Simulation summary

Be₂(BO₃)(OH)·H₂O (P1, no. 1) by r2SCAN, static, by perturbation theory => largest static d for like polarisations 1.33 pm/V, powder-averaged static d 0.65 pm/V
Zr₇Al₂ZnN₁₁ (P31m, no. 157), wavelength: 555, thickness: 200 by r²SCAN => least plasma energy over polarisations 0.06 eV, ratio of the second-greatest to the greatest of the three principal plasma energies 1, reflectance at 555 nm 14 %, plasmonic quality −ε1/ε2 at 555 nm 0.00, lightness L* 46, redness a* 6
Ac₄AsS₃ (I4/mmm, no. 139) by r²SCAN => formation energy -2.18 eV/atom
Tl₂Ge₂O₅ (Pbcn, no. 60), start: r²SCAN, carriers: holes by G₀W₀@r2SCAN, with spin-orbit coupling where it matters, averaged at 300 K, over all directions => mean hole mass by G0W0 1.76 mₑ
RuRhIn2 (Fm-3m) by r2SCAN+rVV10 => energy above competing phases 43 meV/atom, states at Fermi level 0.31 per eV per atom
Pm₂GeO₅ (P2₁/c, no. 14) by r²SCAN => shear modulus 53 GPa, Young's modulus 140 GPa
CaNiCuP2 (I-4m2) by r²SCAN => logarithmic mean energy of the phonons that couple in r2SCAN 20.5 meV, product of λ and the phonons' mean square energy in r2SCAN 141 meV²
BiTlSe₂ (R-3m, no. 166) by HSE06 with spin-orbit coupling => band gap by HSE06 with spin-orbit coupling 0.15 eV, inversion energy by HSE06 (negative if inverted) -0.15 eV